We ran DFT (PBE) on GaSb and found that its bulk modulus is 46 GPa. As measured, GaSb (F-43m) has a bulk modulus of 56.35 GPa (cubic, 298 K).